Compound	Space group	Case	Functional	Remark	Result	expt.
Li2BaBi2	P4/nmm, no. 129	wavelength: 633, thickness: 10	r2SCAN	-	CIELAB yellow-blue coordinate b* -19; C*_ab 21; solar absorptivity of a planar surface 49 %; daylight transmission through a film of thickness 10 nm 71 %; bandwidth of hyperbolic dispersion 1.19 eV	-
AgScSe2	R-3m, no. 166	-	a calculation of effective masses (r2SCAN on HSE06's structure, without spin-orbit coupling)	-	m_h* along the lightest direction 0.29 m0; highest hole effective mass in any crystal direction 0.74 m0; VB1–VB2 splitting at the VBM 0.00 eV; smallest vertical gap to the next band up among states near the conduction band edge 1.07 eV; smallest energy separation to the next band among states near the valence band maximum 0.00 eV; energy separation between the CBM and the opposite-spin conduction band edge 0.00 eV	-
PrGaSb2	C2221, no. 20	-	PBEsol, at 300 K with vibrations	-	V(300 K) from PBEsol including phonons 26.52 Å³ per atom	-
YThS2	R-3m	-	PBEsol	-	mean atomic volume 21.4 Å³ per atom	-
SrCaZnO3	Cmcm, no. 63	-	r2SCAN	-	magnetic moment per atom 0.00 μ_B/atom	-
Tl4AuI3	Im-3m, no. 229	-	r2SCAN+rVV10	-	magnetic moment per atom 0.00 μ_B/atom	-
LaPSeS3	I41cd	-	r2SCAN+rVV10	-	density ρ 3.76 g cm⁻³; decomposition energy (negative if stable) -2 meV/atom; cohesive energy E_c 4.56 eV/atom	-
MnPdAs	P-62m	double counting: fixed, kelvin: 600	PBEsol+DMFT at 600 K with a fixed double counting, paramagnetic	-	DMFT bandgap E_g in the PM phase 0.0 eV; largest long-lived local moment of the paramagnet along a single axis from dynamical mean-field theory 3.7 μ_B; largest equal-time local moment along one axis in DMFT 3.84 μ_B	-
CaPb	P4/mmm	-	r2SCAN+rVV10	-	magnetic moment per atom 0.00 μ_B/atom	-
Li2(NO2)(NO3)	C2	-	r2SCAN+D4	-	calculated bandgap 2.78 eV	-
PrThB4C4	P4/m, no. 83	-	r2SCAN	4f moments left out	magnetic moment per atom 0.00 μ_B/atom	-
NaCuTe	P21/m, no. 11	-	r2SCAN+rVV10	-	density ρ 5.36 g cm⁻³; cohesive energy E_c 3.16 eV/atom	-
cubic CaSiO3 perovskite	Pm-3m, no. 221	-	r2SCAN	-	effective mass of electrons 0.40 m0	-
Ac4Bi3Po	Pm-3m	-	r2SCAN+rVV10	-	magnetic moment per atom 0.00 μ_B/atom	-
KAsTe2	R-3m, no. 166	-	r2SCAN+rVV10	-	magnetic moment per atom 0.00 μ_B/atom	-
InAlSb2	P3m1, no. 156	-	r2SCAN+rVV10	-	density ρ 5.03 g cm⁻³; decomposition energy (negative if stable) 24 meV/atom; cohesive energy E_c 3.19 eV/atom	-
PtI2	Pnma, no. 62	-	r2SCAN+D4	-	density ρ 6.93 g cm⁻³; decomposition energy (negative if stable) 53 meV/atom	PtI2 (P21/c): density 7.65 g/cm³
ZrCu2Cd	Fm-3m, no. 225	-	linear response in r2SCAN	-	EPC constant λ 0.25	-
Tl2TeO3	P-3m1, no. 164	-	r2SCAN	-	magnetic moment per atom 0.00 μ_B/atom	-
CuInMoO5	C2	-	r2SCAN	-	mean atomic volume 14.2 Å³ per atom	-
Rb4Li2CdTe4	Amm2, no. 38	-	r2SCAN+rVV10	-	mean atomic volume 37.0 Å³ per atom	-
BaSn2	P-3m1, no. 164	-	PBEsol, quasi-harmonic to first order	-	PBEsol mean coefficient of linear thermal expansion (CLTE) between 300 and 1000 K 14.8 ppm/K; α_L (directional mean, 300 K, PBEsol) 14.6 ppm/K; Grüneisen γ (PBEsol, 300 K) 1.32; PBEsol temperature derivative of pressure at constant volume at 300 K 1.56 MPa/K	-
ZrCu2Zn	Fm-3m, no. 225	-	isotropic Eliashberg theory in PBEsol	-	superconducting transition temperature from isotropic Eliashberg theory 0.0 K	-
ThSb	Fm-3m, no. 225	-	PBEsol	-	ρ(300 K) for 8 nm × 8 nm wire 28.5 micro-ohm cm	-